DFT results

amorphous InGaZnO4 (cooled at 270 K/ps), In atom (neighbours O at 2.00, 2.12, 2.13 and 2.18 Å; H at 1.93 Å; nearest metal Ga at 3.08 Å; 1.93 Å from the defect) at an O vacancy holding one H (charge 0; as H on metal; the missing O was bonded to 2 In and 1 Zn; nearest metals In at 1.8 Å, In at 2.0 Å, In at 2.6 Å, Ga at 3.2 Å and Ga at 3.3 Å)
functional: r2SCAN meta-GGA
remark: not checked against measurements; a learned potential made the glass; this method's Ga and In couplings were 30 to 70% too small in two measured radicals; the isotropic part lacks core polarization; this form is never the stable one in HSE06
isotropic ¹¹⁵In hyperfine coupling: 146 MHz
principal ¹¹⁵In hyperfine value (smallest in size): 137 MHz
principal ¹¹⁵In hyperfine value (middle in size): 138 MHz
principal ¹¹⁵In hyperfine value (largest in size): 163 MHz